First-principles data

Compound  System  Theory  Remark  Zero-point contribution to ΔH_sub [kJ/mol]
the sublimation Sn3(Me)6S3(s) → Sn3(Me)6S3(g)  molecular crystal, space group P43212, 4 formula units per primitive cell  rev-vdW-DF2  this method missed its lab check on differences between like compounds  -4.4